Computed values

TlBF4 (space group C2/c) by r²SCAN+rVV10 -> magnetic moment 0.00 μ_B/atom
Hg₂NI (space group P6₃/mmc) by r²SCAN+D4 -> magnetic moment 0.00 μ_B/atom
Zn₄BaSiP₂ (space group P4/mmm) by r2SCAN -> magnetic moment 0.00 μ_B/atom
Ni₂Cs₃F₁₀ (space group Pmmm) by r²SCAN+U (remark: the magnetic order is undecided) -> magnetic moment 0.07 μ_B/atom
LuCa₂H₇ (space group P3m1) by r²SCANh -> magnetic moment 0.00 μ_B/atom
lithium monophosphide (space group P2₁/c) by PBE -> magnetic moment 0.00 μ_B/atom
SnBe₂Ba₂O₆ (space group R3̄m) by HSE06 -> magnetic moment 0.00 μ_B/atom
ZrU₃N₄Te₂ (space group P4/mmm) by r2SCAN -> magnetic moment 0.60 μ_B/atom
LuPbO₂F (space group Pnma) by r2SCAN -> magnetic moment 0.00 μ_B/atom
TlRbS (space group P6₃/mmc) by HSEsol -> magnetic moment 0.00 μ_B/atom
CuRbS (space group P6₃/mmc) by PBE -> magnetic moment 0.00 μ_B/atom
calcium monouranate (space group R3̄m) by r2SCAN -> magnetic moment 0.00 μ_B/atom
iron(III) oxyfluoride (space group Pmn2₁) by r²SCAN+U+rVV10 -> magnetic moment 0.00 μ_B/atom
α-Ir₂CeSi₂ by PBE -> magnetic moment 0.11 μ_B/atom
Na2CuP (space group P63/mmc) by r2SCAN -> magnetic moment 0.00 μ_B/atom
tetragonal lithium metaborate by PBEsol -> magnetic moment 0.00 μ_B/atom